Ag2Pd5Sc (space group #139) | DFT (r2SCAN) | shortest Pd–Pd bond length 2.78 angstrom | dNN(Sc–Pd) 2.78 angstrom | dNN(Pd–Ag) 2.83 angstrom
RuSc2Zn3 (space group #194) | DFT (r2SCAN) | shortest Zn–Zn bond length 2.52 angstrom | dNN(Ru–Zn) 2.64 angstrom | dNN(Sc–Ru) 2.96 angstrom